* reaction Al(CH3CH(CH2)CH3)(Cp)* → Al(CH3CH(CH2)CH3)* + (Cp)* on Al/Cu-terminated η2-CuAl(001) (axes b < c < a): RPBE//rev-vdW-DF2 (remark: this method puts whole depositions too far uphill) reaction energy (each species adsorbed separately) -0.58 eV
* an antiparallel bilayer of CdI2-type ZnBr2 on SnSe2 midway between AbC AcB and AbC BaC stacking, sites lettered from the bottom, anions in capitals, strained to a common lattice: rev-vdW-DF2 (remark: not checked against measurements; sensitive to the choice of valence shells) energy relative to AbC AcB stacking 14.72 meV per unit cell, interlayer spacing between the facing atomic planes 3.301 Å
* hydroxylated bixbyite In2O3(111), with 3.4 bridging OH per nm², C atom (in C5H5Mg; bonded to H, 2 C and Mg; one of 5 alike) of the adsorbed product of the step O-H* + MgCp2 → O-Mg(C5H5)* + CpH, coverage 0.56 per nm²: r2SCAN ΔSCF on r2SCAN+rVV10 geometries (remark: its lab check passed, but had no case like this; the product may have lower forms) core-level C 1s binding energy (from the vacuum level of the adsorbate-free surface, calibrated to one measured line) 288.52 eV
* process H₂O + Ti(OH)₃(OSiF₃) → SiF₃(OH) + Ti(OH)₄ in the aqueous phase, undissociated molecules at 1 mol/L in pure water, no explicit solvent: DLPNO-CCSD(T)/CBS//B3LYP-D4 plus ωB97M-V/SMD solvation (remark: checked against only a few measurements) Gibbs energy of reaction at 25 °C 18.6 kJ/mol
* slab model of the antipolar orthorhombic Pbca Hf₀.₅Zr₀.₅O₂ (100) surface (free-standing, 6 cation layers), indexed on a 10.0 × 5.2 × 5.1 Å cell, Hf and Zr in alternate planes, with 2 H2O taken up on each face per 27 Å² cell: PBEsol on r2SCAN+rVV10 geometries (remark: the same calculation in r2SCAN+rVV10 missed its lab check; the bare film is only metastable) energy change from the bare film (per H2O taken up, negative if favorable) -1.640 eV
* free-standing (01-12)-cut membrane of corundum-structured Al₂O₃ (R-3c) comprising 8 cationic layers, indexed on a 4.8 × 4.8 × 13.0 Å cell, with 1 × (3 O replaced by 2 N) on each face per 24 Å² cell: r2SCAN+rVV10 (remark: not checked against measurements) spacing between cation layers 1 and 2 (counted from the surface, mean of both faces) 1.343 Å, spacing between cation layers 2 and 3 (counted from the surface, mean of both faces) 1.990 Å, spacing between cation layers 3 and 4 (counted from the surface, mean of both faces) 1.454 Å, spacing between cation layers 4 and 5 (counted from the surface, mean of both faces) 2.046 Å
* a-Ga-Zn-O (cation ratio Ga:Zn = 1:1), O atom (bonded to 2 Ga and 1 Zn; 2.67 Å from the defect) at interstitial H (charge +1; as a hydroxyl; nearest metals Ga at 2.4 Å, Ga at 2.5 Å, Zn at 2.8 Å, Zn at 2.8 Å and Ga at 3.0 Å): r²SCAN (remark: not checked against measurements; a learned potential made the glass; without the cell's charged background, about 0.2 eV higher per unit of positive charge; with the core hole its sign may differ) initial-state O 1s binding-energy shift (relative to its element's mean in the defect-free film) 0.28 eV, initial-state O 1s binding-energy shift (relative to the same atom without the defect) 0.35 eV
* otherwise hydrogen-covered (11-20) face of 4H-SiC, reaction CH3Cl(g) → CH3* + Cl* (dissociative adsorption; CH3 goes to the C atom and Cl to the Si atom) at two bonded surface atoms (bare Si and bare C), 1.07 nm² cell: transition-state theory on rev-vdW-DF2//r2SCAN+rVV10 (remark: r2SCAN+rVV10 missed its lab check on barriers) log10 of the rate of crossing the barrier in s⁻¹ (from the gas at 1 Torr, per free site, 1100 °C) 3.2, log10 of the rate of crossing the barrier in s⁻¹ (from the gas at 1 Torr, per free site, 1350 °C) 3.3, log10 of the rate of crossing the barrier in s⁻¹ (from the gas at 1 Torr, per free site, 1600 °C) 3.5, log10 of the rate constant of crossing the barrier in s⁻¹ (from the adsorbed state, 1100 °C) 11.4, log10 of the rate constant of crossing the barrier in s⁻¹ (from the adsorbed state, 1350 °C) 11.8, log10 of the rate constant of crossing the barrier in s⁻¹ (from the adsorbed state, 1600 °C) 12.1
* GaN/SiO₂ heterostructure formed on the polar surfaces of GaN, O atom (bonded to 3 Si at 1.74 to 1.97 Å; 2.3 Å from the defect's centre; 1.4 Å into the amorphous SiO2 from the interface at the N face (000-1) of GaN) at an O vacancy (charge 0; 2.7 Å into the amorphous SiO2 from the interface at the N face (000-1) of GaN) in a stack: HSE06 ΔSCF (remark: atoms' shifts narrowly missed their lab check; one small model of the interface) core-level O 1s binding-energy shift (relative to the same atom without the defect) 1.26 eV
* polar Pca2₁ phase of Hf₀.₅Zr₀.₅O₂ doped with C on 3.12% of anion sites and compensated by vacancies on 3.12% of O sites, stress-free, one quasi-random Hf16Zr16C2O60 cell: r2SCAN+rVV10 mean static permittivity (at fixed strain) 24.4, static permittivity along the long axis a (at fixed strain) 21.0, static permittivity along b (at fixed strain) 25.5, static permittivity along the polar axis c (at fixed strain) 26.6
* the aqueous cleavage of the Si-N bond of Si(NH2)F2-N(SiH3)2 (a cluster model of silicon nitride) by H2PO4⁻, 3 further explicit waters, etchant at 1 mol/L, associative path: PBE0-D3(BJ)/SMD//B3LYP-D4 (remark: this method missed its lab check; rough, as its top isn't a saddle; ωB97M-V's Si-N barriers are far below those from measured etch rates) Gibbs energy barrier at 25 °C (largest rise from the reactants or any minimum reached first) 30.1 kJ/mol, log10 of the Eyring rate per bond in s⁻¹ (25 °C, 1 mol/L of etchant) 7.5
* GaAs (gallium arsenide), defect pair of the H interstitial and O on the As site, net spin 0 μB at charge +2 and 1 μB at charge +1: HISS (remark: one charge is never the lowest (negative U); one vibration describes it poorly; such barriers missed their lab check, and real ones can be far lower) classical capture barrier from the configuration-coordinate curves (hole capture at charge +1) 0.02 eV, Marcus capture barrier (hole capture at charge +1) 0.01 eV
* CHF3 adsorbed on bare MgO(100), coverage 0.71 per nm², intact: r2SCAN+rVV10 (remark: not checked against measurements) adsorption energy (negative if bound) -0.38 eV
* dissociation of adsorbed cyclo[CCH₂CH₂CHCCHCH₂CH] into cyclo[CCHCH₂CHCCHCH₂CH]* and H* on Pt(111): optB88-vdW//rev-vdW-DF2 (remark: not checked against measurements) reaction energy (each species adsorbed separately) 0.05 eV
* reaction Zr(CH3O)(MeCp)2(CH3)* → Zr(cyclo[C(CH2)CHCHCHCH])(CH3O)(MeCp)(CH3)* + H* on Si-terminated ZrSi2(021) (axes c < a < b): harmonic transition-state theory on rev-vdW-DF2 (remark: this method missed its lab check on barriers) log10 of the forward rate constant in s⁻¹ (200 °C) -0.7, log10 of the forward rate constant in s⁻¹ (300 °C) 1.7, log10 of the forward rate constant in s⁻¹ (400 °C) 3.3, log10 of the backward rate constant in s⁻¹ (300 °C, per site at unit coverages) -0.1, log10 of the reaction probability per collision from the gas (300 °C) -6.0
* cleavage of the Si–Si bond in the Si cluster model Si(OH)₃-Si(SiH₃)₃ by aqueous OH⁻, 3 further explicit waters, etchant at 1 mol/L, associative path: PBE0-D3(BJ)/SMD//B3LYP-D4 (remark: this method missed its lab check) Gibbs energy of the reactant complex relative to the separated reactants (25 °C) -22.5 kJ/mol, Gibbs energy of the first transition state relative to the separated reactants (Si-O forms and H transfer, 25 °C) 41.7 kJ/mol, Gibbs energy of the first intermediate relative to the separated reactants (adduct, 25 °C) 10.0 kJ/mol, Gibbs energy of the second intermediate relative to the separated reactants (with the bond broken and a new group on the center, 25 °C) -49.7 kJ/mol, Gibbs energy of the third transition state relative to the separated reactants (H transfer, 25 °C) -30.9 kJ/mol, Gibbs energy of the product complex relative to the separated reactants (25 °C) -81.7 kJ/mol
* Ge (germanium), defect pair of S at a substitutional site and Ga at a substitutional site, net spin 1 μB at charge 0 and 0 μB at charge -1: DD-r2SCAN (remark: it has rearranged away from the named sites) transition level above valence band (0/-1) 0.63 eV, transition level below conduction band (0/-1) 0.07 eV
* one HF molecule on free-standing monolayer 1H-MoS2 with a vacancy of one Mo and three of its S neighbours (cut from the upper face): HSE06-D3(BJ) on r2SCAN+rVV10 geometries (remark: r2SCAN+rVV10 missed its lab check on the few such cases measured; the defect has reconstructed, with an atom moved to another site; one such state, which may not be the lowest) energy relative to the free gas (dissociated and chemisorbed) -0.27 eV
* luzonite Ga3AlAs4 (P-43m), Nb on Al's site, an ordered alloy: DD-RSH-CAM zero phonon line (electron capture at charge +1) 1.51 eV, relaxation energy (electron capture at charge +1) 0.12 eV, mean phonon energy (electron capture at charge +1) 27 meV, lower bound on the Huang Rhys factor (electron capture at charge +1) 4.4, classical barrier to nonradiative capture (electron capture at charge +1) 3.96 eV, emission peak if radiative (electron capture at charge +1) 1.38 eV
* C-type yttrium oxide, Fe on the Y site, on the Y site with 6 O neighbours at a mean 2.28 Å, net spin 4 μB at charge +1 and 5 μB at charge 0: r²SCAN (remark: the host also self-traps holes; such energies were too low in their lab check) vertical photoionization energy (hole release from charge +1) 2.13 eV
* monoclinic P21/c Hf₀.₂₅Zr₀.₇₅O₂ with 6.25% cation-site Ca doping and 3.12% of O sites vacant for charge compensation, stress-free, one quasi-random Zr23Hf7Ca2O62 cell: r2SCAN+rVV10 mean Bader charge of Ca 1.58 e, mean Bader charge of Zr 2.67 e, mean Bader charge of Hf 2.72 e, mean Bader charge of O -1.35 e
* HfO2 (Pca21), N on O's site next to interstitial H, charge -1, spin 1/2, on the O site with 3 Hf at a mean 2.10 Å, about C1 symmetry, nucleus: Hf with 7 O at 2.07 to 2.39 Å, 3.21 Å from the atom with the most spin: HSE06 (remark: hardly checked against measurements for such a metal; this charge is never the stable one; the electron may be partly the host's own; the orbital term is left out, and may be large; the isotropic part lacks core polarization) isotropic ¹⁷⁷Hf hyperfine coupling a -8.98 MHz, axial ¹⁷⁷Hf hyperfine coupling b (A∥ = a + 2b) 5.59 MHz
* a-In-Ga-O (cation ratio In:Ga = 2:1), O atom (neighbours In at 2.02 Å (which has 5 O), In at 2.05 Å (5 O), In at 2.19 Å (6 O); 2.14 Å from the defect) at an O vacancy (charge +2; the missing O was bonded to 4 In; nearest metals In at 2.3 Å, In at 2.3 Å, In at 2.5 Å, In at 2.7 Å and Ga at 3.8 Å), 1 eV broadening, energy scale calibrated to ZnO's measured peak: r2SCAN with half a core hole (remark: not checked against measurements; a learned potential made the glass) peak cross-section of the O K-edge absorption (1st of 3 peaks) 1.22 Mb, peak cross-section of the O K-edge absorption (2nd of 3 peaks) 0.73 Mb, peak cross-section of the O K-edge absorption (3rd of 3 peaks) 0.47 Mb
* wurtzite GaN (P63mc), P on N's site next to a vacancy of Ga, net spin 0 μB at charge -1 and 1 μB at charge -2: DD-r2SCAN (remark: the same atoms are lower as another defect; a lower electronic state was found; such values missed their lab check) vertical photoionization energy (electron release from charge -2) 1.95 eV, vertical emission energy if radiative (hole capture at charge -2) 1.74 eV
* pristine Mo(110) slab, band of the skeletal bend at CH bonded to two C and Ru (mixed with the bend of CH bonded to two C and Ru; skeletal bend at Ru bonded to five C and four Mo; the higher in wavenumber of 2 such; 2 modes per cell) at the reacting site after the step RuCp2 → Ru(C5H5)* + C5H5*, 1.1 nm² cell: r2SCAN+rVV10 (remark: such values missed their lab check in r2SCAN+rVV10; the product may have lower forms) harmonic wavenumber (intensity-weighted mean) 837 cm-1
* amorphous InGaZnO₄ surface with 6.9 OH groups per nm², band of the antisymmetric Ga-C stretch of CH3 bonded to Ga (one mode per cell) at the reacting site before the step O-GaMe2* + H2O → O-GaMe(OH)* + CH4 (earlier: GaMe3 binds at O-H and loses Me as CH4), 1.2 nm² cell: GGA-PBEsol (remark: one small patch, and a learned potential made the glass) mean length of the stretching bonds 1.951 Å
* bare Rh(111), ordered monolayer of the alcohol C12H26O (R-OH → RO* + ½ H2, R = dodecyl), 4.02 molecules per nm², 1 per cell: r2SCAN+rVV10 on rev-vdW-DF2 geometries (remark: this kind of calculation missed its lab check; such changes were mostly too negative) change in work function on coating -1.37 eV
* gas-phase ion-pair formation e⁻ + Se(NH2)(NEt2) → Se(NEt2)⁺ + NH2⁻ + e⁻: PBE0-D3(BJ)//ωB97X-D3(BJ) (remark: not checked against measurements) thermochemical threshold energy at 0 K 9.10 eV
* elementary reaction MoO₂Br₂* → MoO₂Br* + Br* on Si-terminated MoSi₂(112) (tetragonal phase) at a preadsorbed Si coverage of 16.9 nm⁻², 1.24 nm² cell: harmonic transition-state theory on r2SCAN+rVV10//rev-vdW-DF2 (remark: the same calculation in rev-vdW-DF2 missed its lab check on clean surfaces' barriers; the surface itself rearranges; the layer rearranges into a lower form than its reference; the layer has a lower arrangement that the search missed; counts from the reactant's rearranged layer; the top may be too high, as its layer is in a higher form than the reactant's; may be too fast, as any rise to the separated fragments isn't counted) log10 of the forward rate constant in s⁻¹ (200 °C) 11.2, log10 of the forward rate constant in s⁻¹ (300 °C) 11.4, log10 of the forward rate constant in s⁻¹ (400 °C) 11.6
* monoclinic zirconia (P2₁/c), Se on the O site, on the O site with 3 Zr neighbours at a mean 2.09 Å, net spin 0 μB at charge +8 and 1 μB at charge +7: HSE06 (remark: it has rearranged away from the named sites; one charge is never the lowest (negative U); an unsure charge correction; such values missed their lab check) emission width at 0 K (electron capture at charge +8) 0.54 eV
* the reaction NiCl2* → NiCl* + Cl* on Ni-terminated δ-Ni2Si(100) (axes b < a < c) precovered with 11.5 H per nm², 1.05 nm² cell: RPBE//rev-vdW-DF2 (remark: the layer rearranges into a higher form than its reference, and a lower one may exist) reverse activation barrier from the separately adsorbed products 0.73 eV
* pristine Ru(0001) slab, band of the antisymmetric C-H stretch of CH3 bonded to N (2 modes per cell) at the reacting site before the step SiMe3* → SiMe2* + Me* (earlier: SiMe3(NMe2) dissociates at its bond to NMe2), 1.0 nm² cell: GGA-PBEsol (remark: such values missed their lab check in r2SCAN+rVV10) harmonic wavenumber (intensity-weighted mean) 2947 cm-1